Computed values

According to r2SCAN meta-GGA, a C_N-H_i pair in aluminium nitride (net charge 0 e) (remark: such values missed their lab check) has a N 1s ΔBE (initial state, defective minus perfect crystal, 2-atom average at 2.6 Å from the defect center) of 0.04 eV, a N 1s ΔBE (initial state, defective minus perfect crystal, 2-atom average at 2.8 Å from the defect center) of -0.05 eV, a N 1s EB(defective) − EB(pristine) in the initial-state picture for an atom 3.2 Å from the defect centre of -0.02 eV, a N 1s EB(defective) − EB(pristine) in the initial-state picture for an atom 3.4 Å from the defect centre of -0.05 eV and a N 1s EB(defective) − EB(pristine) in the initial-state picture for an atom 3.6 Å from the defect centre of 0.01 eV.

At the r2SCAN meta-GGA level, an O_N-V_N pair in beta-trisilicon tetranitride (charge state 0, on the N site with 3 Si neighbors at 1.73 Å and the N site with 3 Si neighbors at 1.73–1.74 Å) (remark: such values missed their lab check) shows a N 1s ΔBE (initial state, defective minus perfect crystal, 2-atom average at 2.4 Å from the defect center) of 0.08 eV, a N 1s ΔBE (initial state, defective minus perfect crystal, 2-atom average at 3.2 Å from the defect center) of 0.25 eV, a N 1s ΔBE (initial state, defective minus perfect crystal, 2-atom average at 3.5 Å from the defect center) of 0.02 eV, a N 1s EB(defective) − EB(pristine) in the initial-state picture for an atom 3.6 Å from the defect centre of 0.27 eV, a N 1s ΔBE (initial state, defective minus perfect crystal, 2-atom average at 4.0 Å from the defect center) of 0.05 eV and an initial-state N 1s core-level binding-energy shift relative to the perfect crystal (single atom 4.2 Å from the defect center, lower value of the 2 inequivalent sites at that distance) of -0.50 eV.

According to r2SCAN meta-GGA, a S_N center in gallium(III) nitride (net charge +1 e) (remark: such values missed their lab check) has a N 1s ΔBE (initial state, defective minus perfect crystal, 9-atom average at 3.2 Å from the defect center) of 0.45 eV and a N 1s ΔBE (initial state, defective minus perfect crystal, 2-atom average at 3.3 Å from the defect center) of 0.47 eV.

According to r2SCAN meta-GGA, a N_O-V_O pair in sinoite (disilicon dinitride oxide) (net charge -1 e) (remark: such values missed their lab check) has a N 1s EB(defective) − EB(pristine) in the initial-state picture for an atom 1.7 Å from the defect centre of -2.96 eV, a N 1s ΔBE (initial state, defective minus perfect crystal, 2-atom average at 2.2 Å from the defect center) of -0.87 eV, a N 1s ΔBE (initial state, defective minus perfect crystal, 2-atom average at 2.6 Å from the defect center) of -0.56 eV, a N 1s ΔBE (initial state, defective minus perfect crystal, 2-atom average at 3.4 Å from the defect center) of -0.94 eV, a N 1s ΔBE (initial state, defective minus perfect crystal, 2-atom average at 3.5 Å from the defect center) of -0.41 eV and a N 1s ΔBE (initial state, defective minus perfect crystal, 2-atom average at 3.8 Å from the defect center) of -0.86 eV.